{"formula": "WP4", "sg": "C2/c", "xc": "HSE06 hybrid DFT", "DOS near EF (about ±0.2 eV) [states/eV per atom]": 0.041}
{"formula": "Hf₅Ge₃", "sg": "P6₃/mcm", "case": "germanium-site beryllium (BeGe), 1 in every 12 substituted", "xc": "GGA-PBEsol", "DOS near EF (about ±0.4 eV) [states/eV per atom]": 0.488}
{"formula": "Zr₅Sn₃P", "sg": "P6₃/mcm", "case": "phosphorus-site bismuth (BiP), 1 in every 4 substituted", "xc": "r2SCAN meta-GGA", "ΔE_sub [eV]": 3.5}
{"formula": "MoRu₃Al₂", "sg": "P4/mmm", "case": "(110) surface plane, thickness t = 6.3 Å", "xc": "DFT-LDA", "remark": "doubtful: it includes the strain energy of another functional's geometry", "surface energy σ [J m⁻²]": 2.9}
{"formula": "La2Sc", "case": "(110) film, about 10 Å thick", "xc": "r2SCAN meta-GGA", "calculated band gap Eg [eV]": 0.0}
{"formula": "TaSi₂", "sg": "P3₂12", "case": "tantalum-site magnesium (MgTa), 1 in every 9 substituted", "xc": "r2SCAN meta-GGA", "unit-cell edge length a [Å]": 4.774, "unit cell dimension c [Å]": 6.615, "⟨dNN⟩ (dopant site, 10-fold coordination) [Å]": 2.730, "ΔV/V (per-atom volumes) [%]": 0.766}
{"formula": "Bi₂O₂S", "sg": "Pnnm", "case": "(100) surface plane, thickness t = 3.8 Å", "xc": "r2SCAN meta-GGA", "surface energy σ [J m⁻²]": 0.4}
{"formula": "TaNb2MoAs8", "sg": "Pm", "xc": "r2SCAN meta-GGA", "atomic volume [A^3/atom]": 18}